DFT results

monoclinic Fe5Na3O9 in C2/c / r2SCAN+rVV10 / calculated electronic band gap 1.68 eV
Ba4SnRu3O12 in R-3m / HSE06 / calculated electronic band gap 1.52 eV
Ag2CdSiSe3S in Cm / evGW0 / calculated electronic band gap 1.80 eV
Bi3AsSe3 in P21/m, start: r²SCAN / GW (G₀W₀@r2SCAN) / calculated electronic band gap 0.91 eV